Simulation summary

clean GaN(0001)-2×2 with Ga adatoms, reaction NH3(g) → NH2* + H* (dissociative adsorption; NH2 goes to the Ga rest atom and H to the Ga adatom) at an adatom and the nearest rest atom (bare Ga and bare Ga), 1.05 nm² cell | HSE06-D3(BJ)//r2SCAN+rVV10 (remark: r2SCAN+rVV10 missed its lab check on barriers) | activation barrier relative to the adsorbed state: 1.32 eV | ΔE‡ measured from the infinitely separated reactants: -0.55 eV | energy barrier of the reverse step: 0.80 eV
clean (110) surface of Mo, reaction HfCl4 → HfCl3* + Cl* (dissociative adsorption), 1.12 nm² surface cell | r2SCAN+rVV10 (remark: this method missed its lab check on barriers) | activation barrier relative to the adsorbed state: 0.04 eV | ΔE‡ measured from the infinitely separated reactants: -3.18 eV | energy barrier of the reverse step: 0.00 eV
bare CoSi2(111) with Si-Co-Si trilayer termination, etch step CH3Cl(g) → CH3 (on 1 Si) + Cl (on 1 Si) (CH3Cl breaking its C-Cl bond), 1.10 nm² surface cell | r2SCAN+rVV10 (remark: not checked against measurements; a structure isn't fully relaxed; its electronic state is in doubt) | activation barrier relative to the adsorbed state: 0.88 eV | relative energy of the transition state, with the separated reactants as zero: 0.56 eV | Eb,rev: 2.70 eV | overall barrier height, max(Ej − Ei) for state j after state i: 0.88 eV
Si(100)-(2×1):Cl with one Cl on each dimer atom, etch step (*Si)2(*SiCl)GeCl → the surface without it + GeCl2(g) (GeCl2 leaving, with its neighbour's Cl; Ge in place of the reacting Si atom), 1.18 nm² surface cell | rev-vdW-DF2//r2SCAN+rVV10 (remark: r2SCAN+rVV10 missed its lab check on barriers; a spin crossing wasn't calculated; for the first to leave a perfect terrace; the products lie above the transition state; the saddle covers only part of the step) | E_act: 3.10 eV
clean GaAs(001) with the c(4×4)β reconstruction, reaction Ga(CH3)3(g) → Ga(CH3)2* + CH3* (dissociative adsorption) at the two atoms of one dimer (bare As and bare As), middle dimer of the dimer group, 1.28 nm² slab cell | r2SCAN+rVV10 (remark: this method missed its lab check on barriers) | activation barrier relative to the adsorbed state: 1.33 eV | ΔE‡ measured from the infinitely separated reactants: 0.75 eV | energy barrier of the reverse step: 1.89 eV | overall kinetic barrier (largest cumulative energy climb between any state and a later one): 1.33 eV
otherwise clean Si0.75Ge0.25(001)-(2×1) strained to the Si lattice constant (−1.0%), reaction H* + H* → H2(g) (recombinative desorption) at neighbouring atoms of two dimers in one row (Ge-H and Ge-H), 2.36 nm² surface cell | RPBE//r2SCAN+rVV10 (remark: r2SCAN+rVV10 missed its lab check on barriers; one random arrangement of the alloy) | E_act: 1.24 eV | reverse barrier height with respect to the products in their adsorbed state: 0.71 eV
a-HfO2 with an OH site density of 6.7 sites/nm², reaction GeH4 → GeH3* + H*, 1.19 nm² supercell | r2SCAN+rVV10 (remark: this method missed its lab check on barriers; one patch of a glass that a learned potential made) | activation energy from the adsorbed state: 1.38 eV | transition-state level, with the zero of energy at the separated reactants: 0.97 eV
amorphous SiO2 with 4.1 OH per nm², reaction O-H* + HBpin → O-B(pin)* + H2 (HBpin = pinacolborane), 1.45 nm² cell | ωB97M-V//r2SCAN+rVV10 (remark: r2SCAN+rVV10 missed its lab check on barriers; one patch of a glass that a learned potential made; the slab has a lower form) | activation energy from the adsorbed state: 1.52 eV | transition-state level, with the zero of energy at the separated reactants: 0.48 eV
otherwise clean Si(001)-(2×1) with one subsurface Sn atom directly below the reaction site, reaction Cl* + H* → HCl(g) (recombinative desorption) at the two atoms of one dimer (Si-Cl and Si-H), 2.36 nm² surface cell | rev-vdW-DF2//r2SCAN+rVV10 (remark: r2SCAN+rVV10 missed its lab check on barriers; the saddle may be that of another motion) | E_act: 2.35 eV | reverse barrier height with respect to the products in their adsorbed state: 0.01 eV | Ea,overall incl. desorption (largest energy increase from any state to a later one): 2.59 eV
bare TiN(100), reaction butanal → C4H8O* (in which its C bonds to the surface's N), 1.16 nm² cell | rev-vdW-DF2//r2SCAN+rVV10 (remark: r2SCAN+rVV10 missed its lab check on barriers; the path was followed in a higher electronic state) | activation energy from the adsorbed state: 0.59 eV | transition-state level, with the zero of energy at the separated reactants: -0.60 eV
clean Si(001)-2×1, with one C atom in the nearest like top site that isn't bonded to the site, reaction AsH3(g) → AsH2* + H* (dissociative adsorption) at the two atoms of one dimer (bare Si and bare Si), 2.36 nm² cell | HSE06-D3(BJ)//r2SCAN+rVV10 (remark: r2SCAN+rVV10 missed its lab check on barriers) | activation barrier relative to the adsorbed state: 0.67 eV | ΔE‡ measured from the infinitely separated reactants: -0.49 eV | energy barrier of the reverse step: 2.11 eV
a-Al2O3 with an OH site density of 7.2 sites/nm², reaction MoCp2H2 → MoH(C5H5)2* + H* (MoCp2H2 = bis(cyclopentadienyl)dihydridomolybdenum), 1.11 nm² supercell | HSE06-D3(BJ)//r2SCAN+rVV10 (remark: r2SCAN+rVV10 missed its lab check on barriers; one patch of a glass that a learned potential made; the slab has a lower form) | activation energy from the adsorbed state: 2.17 eV | transition-state level, with the zero of energy at the separated reactants: 0.94 eV